hydroxylated monoclinic HfO2(-111), with 2.3 terminal OH and 2.3 bridging OH per nm², O atom (in C4H11O3Si; bonded to C and Si, and to Hf of the surface; one of 2 alike) of the adsorbed product of the step O-Si(OEt)3* + H2O → O-Si(OH)(OEt)2* + EtOH (earlier: Si(OEt)4 binds at O-H and loses OEt as EtOH), coverage 0.76 per nm² | PBEsol ΔSCF on r2SCAN+rVV10 geometries (remark: its lab check passed, but had no case like this; the product may have lower forms) | core-level O 1s binding energy (from the vacuum level of the adsorbate-free surface, calibrated to one measured line) 537.33 eV | core-level O 1s binding-energy shift (relative to the substrate's own line) 1.98 eV
hydroxylated monoclinic ZrO₂(001) surface (7.5 bridging OH/nm²), surface O atom (bonded to 2 Zr, and to Al of the adsorbate; 0.6 Å below the adsorbate-free surface's top heavy atom) beside the adsorbed product of the step O-H* + AlCl3 → O-AlCl2* + HCl, surface concentration Γ = 0.93 nm⁻² | r2SCAN ΔSCF on r2SCAN+rVV10 geometries (remark: its lab check passed, but had no case like this; the product may have lower forms) | core-level O 1s binding energy (from the vacuum level of the adsorbate-free surface, calibrated to one measured line) 535.07 eV | core-level O 1s binding-energy shift (relative to the substrate's own line) 0.05 eV | initial-state part of the O 1s shift (relative to the substrate's own line) -0.40 eV | final-state (screening) part of the O 1s shift (relative to the substrate's own line) 0.45 eV
clean (110)-oriented NiAl surface, O atom (bonded to H and C, and to Al of the surface) of intact adsorbed phenol, surface concentration Γ = 1.08 nm⁻² | r2SCAN ΔSCF on r2SCAN+rVV10 geometries (remark: its lab check passed, but had no case like this) | core-level O 1s binding energy (from the Fermi level, calibrated to one measured line) 533.85 eV
Si(100)-(2×1):H with H–Si–Si–H dimers, O atom (bonded to 2 Si of the surface) of reacted MoOCl4 (split into Cl4Mo (on H) and O (on Si)), surface concentration Γ = 0.85 nm⁻² | r2SCAN ΔSCF on r2SCAN+rVV10 geometries (remark: its lab check passed, but had no case like this; other products may be lower) | core-level O 1s binding energy (from the vacuum level of the adsorbate-free surface, calibrated to one measured line) 536.06 eV
a-SiO₂ (4.1 Si-CH₃/nm²), O atom (bonded to C and Hf; one of 4 alike) of intact adsorbed Hf(OEt)4, surface concentration Γ = 0.34 nm⁻² | r2SCAN ΔSCF on r2SCAN+rVV10 geometries (remark: its lab check passed, but had no case like this; one small patch, and a learned potential made the glass) | core-level O 1s binding energy (from the vacuum level of the adsorbate-free surface, calibrated to one measured line) 535.71 eV | core-level O 1s binding-energy shift (relative to the substrate's own line) -1.62 eV | initial-state part of the O 1s shift (relative to the substrate's own line) -1.28 eV | final-state (screening) part of the O 1s shift (relative to the substrate's own line) -0.34 eV
AlN(0001) with OH (θ = 3/4) and H₂O (θ = 1/4) coadsorbed on separate top-layer Al atoms, surface O atom (bonded to Al, and to B of the adsorbate; level with the adsorbate-free surface's top heavy atom) beside intact adsorbed BCl3, surface concentration Γ = 1.00 nm⁻² | r2SCAN ΔSCF on r2SCAN+rVV10 geometries (remark: its lab check passed, but had no case like this; the slab has an unscreened polarization field; the surface is metastable, as it has a lower form; the slab's own field lowers the top's lines by roughly 0.55 eV against the substrate's; a bond of the surface opens) | core-level O 1s binding energy (from the vacuum level of the adsorbate-free surface, calibrated to one measured line) 535.76 eV
clean wz-ZnO(101̄0) surface, O atom (in C9H21O3Ti; bonded to C and Ti, and to Zn of the surface; one of 2 alike) of the adsorbed product of the step Ti(OiPr)4 → Ti(OiPr)3* + OiPr*, surface concentration Γ = 0.75 nm⁻² | HSE06 ΔSCF on r2SCAN+rVV10 geometries (remark: its lab check passed, but had no case like this; the product may have lower forms) | core-level O 1s binding energy (from the vacuum level of the adsorbate-free surface, calibrated to one measured line) 536.50 eV | core-level O 1s binding-energy shift (relative to the substrate's own line) 1.12 eV
hydroxylated β-Ga₂O₃(010) (5.8 terminal OH/nm², 5.8 bridging OH/nm²), surface O atom (bonded to H and Ga, and to Sn of the adsorbate; donating an H bond to O; 0.5 Å below the adsorbate-free surface's top heavy atom) beside the adsorbed product of the step O-Sn(NMe2)3* + H2O → O-Sn(NMe2)2(OH)* + HNMe2 (earlier: Sn(NMe2)4 binds at O-H and loses NMe2 as HNMe2), surface concentration Γ = 0.73 nm⁻² | PBEsol ΔSCF on r2SCAN+rVV10 geometries (remark: its lab check passed, but had no case like this; the product may have lower forms) | core-level O 1s binding energy (from the vacuum level of the adsorbate-free surface, calibrated to one measured line) 536.73 eV | core-level O 1s binding-energy shift (relative to the substrate's own line) 0.96 eV